According to r2SCAN, Cs3TlCl6 in R-3c has an electronic permittivity by r2SCAN of 2.65.
At the r2SCAN level, Ba2NiH6 in Cmce shows an electronic permittivity by r2SCAN of 6.27.
At the r2SCAN level, rhombohedral CsPbF3 in R3c shows an electronic permittivity by r2SCAN of 2.83.
According to r2SCAN, orthorhombic CaCO3 in P212121 has an electronic permittivity by r2SCAN of 2.64. Experimentally, CaCO3 (calcite, R-3c) has an electronic permittivity of 2.683 (in the basal plane, extrapolated from visible refractive index, refractive index dispersion).
According to r2SCAN, Ag2PdCl6 in R-3 has an electronic permittivity by r2SCAN of 6.58.
According to r2SCAN, cubic Cs2AgBiBr6 in Fm-3m has an electronic permittivity by r2SCAN of 4.60.
At the r2SCAN level, orthorhombic Rb2AlS2I in Ama2 shows an electronic permittivity by r2SCAN of 2.85.
At the r2SCAN level, orthorhombic BiCuSCl2 in Cmcm shows an electronic permittivity by r2SCAN of 7.73.
At the r2SCAN level, ilmenite-type CuVO3 in R-3 shows an electronic permittivity by r2SCAN of 18.15.
According to r2SCAN, tetragonal K2Li4Te3 in I4/mmm has an electronic permittivity by r2SCAN of 4.25.
At the r2SCAN level, tetragonal K3BP2 in P42/mnm shows an electronic permittivity by r2SCAN of 3.74.
At the r2SCAN level, Lu2Po2Te in R-3m shows an electronic permittivity by r2SCAN of 10.49.